Relaxed structures from a DFT study of SiH3N(CH3)2 adsorbed on Si-terminated C54-TiSi2(111) precovered with 3.9 (Cp) per nm²

They can include metastable forms and reference structures, such as a clean host or a free molecule. Learned potentials proposed many of the starting structures, and made any amorphous part.

A slab (C37H44NSi65Ti32), relaxed in rev-vdW-DF2 with the first 40 atoms held:
179
Lattice="13.9682 0 0 -5.9337 13.0041 0 0 0 27.5" pbc="T T F"
Si 10.981 0.555 6
Si 1.509 2.181 6
Si 6.006 3.806 6
Si 10.502 5.432 6
Si 1.03 7.057 6
Si 5.526 8.683 6
Si -3.946 10.308 6
Si 0.551 11.934 6
Si 8.08 1.548 6.934
Si -1.392 3.174 6.934
Si 3.104 4.799 6.934
Si 7.601 6.425 6.934
Si -1.871 8.05 6.934
Si 2.625 9.676 6.934
Si 7.122 11.301 6.934
Si -2.35 12.927 6.934
Ti 13.449 0.798 7.256
Ti 3.977 2.423 7.256
Ti 8.473 4.049 7.256
Ti -0.999 5.674 7.256
Ti 3.498 7.3 7.256
Ti 7.994 8.925 7.256
Ti -1.478 10.551 7.256
Ti 3.019 12.176 7.256
Ti 6.051 0.165 8.19
Ti 10.548 1.791 8.19
Ti 1.076 3.416 8.19
Ti 5.572 5.042 8.19
Ti 10.068 6.667 8.19
Ti 0.597 8.293 8.19
Ti 5.093 9.918 8.19
Ti -4.379 11.544 8.19
Si 1.948 1.04 8.512
Si 6.445 2.666 8.512
Si 10.941 4.291 8.512
Si 1.469 5.917 8.512
Si 5.965 7.542 8.512
Si -3.506 9.168 8.512
Si 0.99 10.793 8.512
Si 5.486 12.419 8.512
Si -1.458 6.952 9.445
Si 7.511 10.22 9.446
Si -1.935 11.836 9.444
Si 8.494 0.456 9.458
Si 12.993 2.087 9.456
Si 3.543 3.694 9.453
Si 8.015 5.343 9.458
Si 3.024 8.584 9.451
Si 4.35 1.288 9.716
Si 8.852 2.908 9.735
Si -0.629 4.55 9.731
Si 3.859 6.161 9.72
Si -1.113 9.399 9.716
Si 3.385 11.053 9.742
Si 7.881 12.682 9.75
Si 8.36 7.806 9.769
Si 1.439 2.287 10.523
Si -3.99 10.424 10.549
Si 0.475 12.069 10.532
Si 10.947 0.683 10.592
Si 5.939 3.917 10.576
Si 10.424 5.537 10.586
Si 0.933 7.161 10.611
Si 5.472 8.785 10.571
Ti 11.331 3.159 11.15
Ti 1.861 4.771 11.129
Ti -3.122 8.018 11.137
Ti 1.35 9.672 11.125
Ti -3.603 12.904 11.127
Ti 6.839 1.529 11.193
Ti 6.353 6.392 11.18
Ti 5.866 11.272 11.178
Ti 3.967 2.506 11.88
Ti 8.396 4.097 11.897
Ti -1.151 5.769 11.901
Ti 3.315 7.322 11.894
Ti -1.535 10.611 11.891
Ti 13.391 0.895 11.993
Ti 2.961 12.209 12.014
Ti 7.906 8.962 12.061
Si 4.779 0.14 12.211
Si -0.224 3.458 12.205
Si 4.34 4.989 12.242
Si 8.832 6.576 12.237
Si 3.83 9.808 12.179
Si 8.346 11.522 12.199
Si 9.371 1.733 12.252
Si -0.605 8.213 12.257
Si 1.682 2.123 12.847
Si -3.812 10.024 12.92
Si 0.603 11.637 12.943
Si 11.139 0.127 13.05
Si 5.51 8.238 12.992
Si 6.141 3.536 13.116
Si 10.609 5.189 13.181
Si 1.126 6.694 13.197
H -1.396 10.494 13.895
C -2.454 10.377 14.324
H 12.828 2.093 14.439
H 7.458 9.953 14.447
H 8.481 0.258 14.62
C 12.847 1.031 14.673
C 7.205 8.922 14.685
C 2.263 12.215 14.704
H 10.785 2.628 14.847
H 1.962 4.059 14.806
H -0.347 5.434 14.784
H 4.175 11.113 14.777
H 1.041 0.602 14.865
H -2.267 8.173 14.876
C 3.098 11.103 14.876
C 0.884 11.761 14.948
H -2.822 12.548 14.866
C 11.649 0.228 15.033
C 0.009 0.275 14.971
C 0.639 5.886 14.973
C 8.081 7.895 15.039
H 9.163 7.951 14.957
C 5.838 8.462 14.983
C 5.993 3.477 15.107
H 9.084 4.666 15.052
C 10.174 4.768 15.122
H 3.744 3.158 15.164
C -2.499 9.185 15.21
C -2.795 11.513 15.205
H 6.024 4.564 15.283
C 1.746 4.986 15.333
H 5.042 9.145 15.29
C 2.308 9.982 15.269
H 0.095 12.433 15.294
C 10.971 3.562 15.366
H 2.67 8.969 15.434
C 0.987 10.381 15.356
H 10.79 0.691 15.538
C 4.725 2.812 15.475
C 7.324 6.82 15.596
C 5.984 7.16 15.585
H 0.133 9.762 15.621
C 6.258 12.017 15.621
C 7.631 12.047 15.569
C 7.038 2.681 15.786
H 8.106 2.896 15.764
H 5.148 6.556 15.939
H 8.311 11.281 15.935
C 10.726 5.776 16.042
H 7.74 5.893 15.983
C 0.703 6.974 15.964
H -0.023 7.78 16.031
H 5.664 11.231 16.079
C 5.006 1.717 16.243
H 10.331 6.777 16.182
C 11.967 3.863 16.261
C 6.438 1.643 16.443
C 2.444 5.542 16.373
C -2.865 9.594 16.464
C -3.039 11.03 16.462
H 4.28 1.012 16.65
H -1.2 3.199 16.588
C -2.165 5.231 16.691
H 3.335 5.12 16.839
C 1.797 6.773 16.765
H 6.946 0.87 17.016
H -3.009 8.948 17.33
H -3.332 11.623 17.328
H -1.514 5.742 17.399
H 2.128 7.427 17.572
H 4.257 10.989 18.03
H 2.117 12.198 17.981
H 12.164 1.4 18.062
H 10.032 2.654 18.066
N 10.246 0.575 18.36
H 8.515 1.791 18.417
H 6.214 12.66 18.412
Si 3.456 12.097 18.631
C 11.672 0.615 18.662
C 9.584 1.842 18.663
H 11.871 0.836 19.731
H 9.678 2.119 19.734
H 3.236 11.759 20.08

A slab (C37H44NSi65Ti32), relaxed in rev-vdW-DF2 with the first 40 atoms held:
179
Lattice="13.9682 0 0 -5.9337 13.0041 0 0 0 27.5" pbc="T T F"
Si 10.981 0.555 6
Si 1.509 2.181 6
Si 6.006 3.806 6
Si 10.502 5.432 6
Si 1.03 7.057 6
Si 5.526 8.683 6
Si -3.946 10.308 6
Si 0.551 11.934 6
Si 8.08 1.548 6.934
Si -1.392 3.174 6.934
Si 3.104 4.799 6.934
Si 7.601 6.425 6.934
Si -1.871 8.05 6.934
Si 2.625 9.676 6.934
Si 7.122 11.301 6.934
Si -2.35 12.927 6.934
Ti 13.449 0.798 7.256
Ti 3.977 2.423 7.256
Ti 8.473 4.049 7.256
Ti -0.999 5.674 7.256
Ti 3.498 7.3 7.256
Ti 7.994 8.925 7.256
Ti -1.478 10.551 7.256
Ti 3.019 12.176 7.256
Ti 6.051 0.165 8.19
Ti 10.548 1.791 8.19
Ti 1.076 3.416 8.19
Ti 5.572 5.042 8.19
Ti 10.068 6.667 8.19
Ti 0.597 8.293 8.19
Ti 5.093 9.918 8.19
Ti -4.379 11.544 8.19
Si 1.948 1.04 8.512
Si 6.445 2.666 8.512
Si 10.941 4.291 8.512
Si 1.469 5.917 8.512
Si 5.965 7.542 8.512
Si -3.506 9.168 8.512
Si 0.99 10.793 8.512
Si 5.486 12.419 8.512
Si -1.44 6.957 9.439
Si 3.026 8.6 9.444
Si 7.52 10.222 9.438
Si -1.947 11.84 9.449
Si 8.482 0.467 9.454
Si 13.008 2.076 9.459
Si 3.534 3.701 9.456
Si 8.004 5.346 9.499
Si 4.355 1.296 9.745
Si 8.86 2.915 9.739
Si -0.618 4.539 9.726
Si 3.845 6.164 9.721
Si -1.119 9.416 9.717
Si 3.373 11.071 9.741
Si 7.899 12.663 9.735
Si 8.373 7.788 9.754
Si 5.444 8.757 10.525
Si 10.935 0.685 10.553
Si 1.438 2.292 10.597
Si 5.957 3.952 10.59
Si 10.503 5.537 10.555
Si 0.954 7.173 10.594
Si -4.033 10.415 10.567
Si 0.474 12.088 10.554
Ti 1.855 4.778 11.128
Ti -3.075 8.045 11.137
Ti 1.318 9.676 11.1
Ti 6.843 1.547 11.193
Ti 11.364 3.158 11.177
Ti 5.851 11.238 11.184
Ti -3.612 12.892 11.169
Ti 6.402 6.426 11.466
Ti 13.407 0.88 11.894
Ti 3.89 2.495 11.928
Ti 8.428 4.105 11.899
Ti -1.068 5.735 11.899
Ti 3.359 7.384 11.889
Ti -1.579 10.601 11.909
Ti 7.914 8.956 11.988
Ti 2.923 12.278 12.008
Si 4.802 0.118 12.231
Si 9.34 1.782 12.233
Si 4.293 4.979 12.21
Si 9.042 6.576 12.191
Si 3.662 9.901 12.182
Si 8.336 11.499 12.227
Si -0.115 3.363 12.277
Si -0.606 8.212 12.268
Si 11.103 0.189 12.916
Si 5.464 8.677 12.946
Si -3.857 9.972 13.044
Si 0.595 11.561 12.967
Si 1.635 1.835 13.146
Si 6.166 3.552 13.13
Si 1.188 6.746 13.143
Si 10.72 5.139 13.192
H 6.449 6.047 13.341
H 8.064 8.791 13.824
Si 7.315 7.301 13.858
H 12.841 1.345 14.272
H 8.464 0.312 14.485
C 12.07 0.6 14.597
C 2.353 12.253 14.63
H -0.101 5.372 14.7
H 4.846 6.134 14.728
H -1.204 9.68 14.728
H 1.465 0.116 14.826
N 5.819 8.03 14.768
H 4.386 11.384 14.817
H 6.059 1.158 14.948
C 0.801 5.97 14.921
H -3.539 8.417 14.894
C 3.308 11.262 14.884
C 1.03 11.681 14.949
H 7.57 11.88 14.948
H 3.999 0.902 14.962
C 1.749 1.164 15.035
H 2.338 4.293 14.992
H 8.057 6.671 14.979
C -3.451 9.515 14.953
C 5.966 3.404 15.149
C 10.628 4.777 15.142
H 12.342 3.272 15.192
H 4.88 3.552 15.243
H 9.739 4.118 15.163
H 3.819 7.475 15.246
C -2.103 10.058 15.213
H 10.396 1.979 15.322
C 4.837 7.066 15.306
H 6.657 9.895 15.282
H 0.218 12.293 15.343
C 6.739 12.468 15.332
C 6.473 2.046 15.412
C 2.641 10.11 15.404
C 11.06 1.15 15.547
C 3.149 1.321 15.495
C 1.925 5.182 15.467
C 1.29 10.366 15.479
C 11.88 4.148 15.636
H 3.105 9.175 15.698
C 6.127 9.068 15.767
C 0.575 7.041 15.912
H -0.248 7.75 15.853
H 0.538 9.685 15.861
C -4.326 10.247 15.875
C 6.83 4.274 15.968
C 10.467 5.962 16.027
H 9.619 6.639 16.002
H 8.576 10.074 15.982
C 0.948 1.821 16.089
H -0.138 1.867 16.124
H 6.715 5.346 16.072
C -2.206 11.065 16.14
C 7.56 2.123 16.242
H 5.201 9.467 16.203
H 5.066 6.839 16.359
C -3.583 11.183 16.548
H -1.401 11.687 16.526
H 8.163 1.284 16.587
C 7.773 3.507 16.597
C 2.329 5.758 16.638
H 6.747 8.646 16.578
C 6.154 12.375 16.56
C 11.077 0.4 16.685
C 3.161 2.031 16.662
C -1.587 4.881 16.668
C -2.465 6.008 16.911
C 1.501 6.917 16.91
C 1.793 2.33 17.033
H 4.047 2.32 17.228
H -0.655 4.683 17.197
H 8.555 3.873 17.263
H 3.142 5.405 17.275
H 6.403 11.65 17.337
H -3.963 11.915 17.261
H 10.425 0.536 17.547
H -2.315 6.766 17.68
H 1.593 7.565 17.783
H 1.493 2.882 17.923

A slab (C37H44NSi65Ti32), relaxed in rev-vdW-DF2 with the first 40 atoms held:
179
Lattice="13.9682 0 0 -5.9337 13.0041 0 0 0 27.5" pbc="T T F"
Si 10.981 0.555 6
Si 1.509 2.181 6
Si 6.006 3.806 6
Si 10.502 5.432 6
Si 1.03 7.057 6
Si 5.526 8.683 6
Si -3.946 10.308 6
Si 0.551 11.934 6
Si 8.08 1.548 6.934
Si -1.392 3.174 6.934
Si 3.104 4.799 6.934
Si 7.601 6.425 6.934
Si -1.871 8.05 6.934
Si 2.625 9.676 6.934
Si 7.122 11.301 6.934
Si -2.35 12.927 6.934
Ti 13.449 0.798 7.256
Ti 3.977 2.423 7.256
Ti 8.473 4.049 7.256
Ti -0.999 5.674 7.256
Ti 3.498 7.3 7.256
Ti 7.994 8.925 7.256
Ti -1.478 10.551 7.256
Ti 3.019 12.176 7.256
Ti 6.051 0.165 8.19
Ti 10.548 1.791 8.19
Ti 1.076 3.416 8.19
Ti 5.572 5.042 8.19
Ti 10.068 6.667 8.19
Ti 0.597 8.293 8.19
Ti 5.093 9.918 8.19
Ti -4.379 11.544 8.19
Si 1.948 1.04 8.512
Si 6.445 2.666 8.512
Si 10.941 4.291 8.512
Si 1.469 5.917 8.512
Si 5.965 7.542 8.512
Si -3.506 9.168 8.512
Si 0.99 10.793 8.512
Si 5.486 12.419 8.512
Si -1.457 6.95 9.446
Si 7.512 10.221 9.448
Si -1.934 11.834 9.444
Si 8.493 0.458 9.456
Si 12.993 2.086 9.457
Si 3.543 3.694 9.452
Si 8.012 5.344 9.459
Si 3.024 8.584 9.452
Si 4.348 1.288 9.713
Si 8.851 2.911 9.735
Si -0.628 4.547 9.729
Si 3.858 6.16 9.721
Si -1.111 9.397 9.719
Si 3.384 11.055 9.739
Si 8.362 7.806 9.769
Si 7.881 12.681 9.753
Si 1.439 2.285 10.527
Si 0.476 12.071 10.53
Si 10.946 0.682 10.589
Si 5.938 3.917 10.579
Si 10.423 5.535 10.584
Si 0.935 7.163 10.615
Si 5.469 8.785 10.565
Si -3.987 10.424 10.55
Ti 1.86 4.77 11.124
Ti -3.117 8.014 11.147
Ti 1.347 9.674 11.121
Ti -3.603 12.905 11.124
Ti 6.838 1.53 11.189
Ti 11.332 3.16 11.154
Ti 6.35 6.394 11.184
Ti 5.868 11.27 11.187
Ti 3.963 2.505 11.876
Ti 8.393 4.098 11.901
Ti -1.141 5.77 11.893
Ti 3.324 7.325 11.896
Ti -1.53 10.612 11.89
Ti 13.383 0.889 11.999
Ti 2.953 12.211 12.01
Ti 7.917 8.967 12.058
Si 4.783 0.141 12.204
Si 9.364 1.736 12.245
Si -0.222 3.458 12.208
Si 4.336 4.987 12.243
Si 8.832 6.576 12.233
Si 3.819 9.814 12.174
Si 8.349 11.523 12.207
Si -0.598 8.212 12.273
Si 1.68 2.12 12.854
Si -3.805 10.021 12.92
Si 0.604 11.634 12.941
Si 11.126 0.138 13.043
Si 5.521 8.279 12.989
Si 6.135 3.538 13.126
Si 10.623 5.205 13.173
Si 1.138 6.681 13.2
H -1.406 10.572 13.904
C -2.466 10.447 14.317
H 12.777 2.097 14.412
H 7.612 9.898 14.487
H 8.465 0.246 14.597
C 12.786 1.034 14.641
C 7.289 8.886 14.722
H 4.175 11.107 14.741
C 2.257 12.2 14.685
H 0.975 0.556 14.823
H 2.144 4.086 14.757
H -0.234 5.357 14.82
H -2.905 12.622 14.789
C -0.062 0.256 14.945
H 10.537 2.665 14.904
H -2.243 8.268 14.925
C 3.099 11.092 14.853
C 0.882 11.74 14.948
C 11.581 0.266 15.049
C 0.737 5.849 14.987
H 9.171 7.788 15.027
C 5.888 8.511 14.973
C 5.954 3.453 15.116
H 9.148 4.939 15.098
C 10.243 4.883 15.134
C 8.088 7.806 15.092
H 3.783 2.767 15.164
C -2.523 9.276 15.229
C -2.869 11.595 15.154
H 5.803 4.532 15.282
C 1.889 4.988 15.309
H 5.136 9.245 15.273
C 2.319 9.969 15.257
H 0.095 12.411 15.3
C 10.843 3.571 15.417
H 2.688 8.958 15.42
C 0.996 10.361 15.355
H 10.713 0.765 15.493
C 4.808 2.593 15.486
C 7.25 6.777 15.62
C 5.934 7.198 15.572
H 0.149 9.735 15.627
C 7.542 12.065 15.597
C 6.169 12.073 15.683
C 7.109 2.846 15.815
H 8.126 3.23 15.796
H 5.053 6.644 15.892
H 7.593 5.822 16.014
C 0.775 6.918 16.001
H 8.21 11.302 15.99
C 10.928 5.81 16.053
H 0.02 7.695 16.097
H 10.685 6.861 16.17
H 5.565 11.323 16.189
C 5.258 1.571 16.274
C 11.842 3.73 16.341
C 2.576 5.545 16.354
C -3.167 11.137 16.408
C 6.684 1.732 16.481
C -2.959 9.707 16.454
H 4.65 0.767 16.692
H 1.042 2.266 16.716
H 12.504 2.951 16.718
C -2.083 5.117 16.743
H 3.485 5.144 16.805
C 1.885 6.742 16.784
H 7.309 1.064 17.075
H -3.531 11.751 17.234
H -3.133 9.079 17.329
H 2.632 2.394 17.512
H -1.385 5.535 17.468
H 2.2 7.389 17.603
C 1.551 2.308 17.697
H 13.245 0.877 17.78
H 1.215 3.24 18.197
N 1.255 1.11 18.474
C -0.171 0.951 18.733
H 3.742 0.609 19.093
H 13.609 0.026 19.297
H -0.597 1.8 19.307
Si 2.379 0.62 19.7
H -3.949 12.257 20.149
H 2.419 1.512 20.909
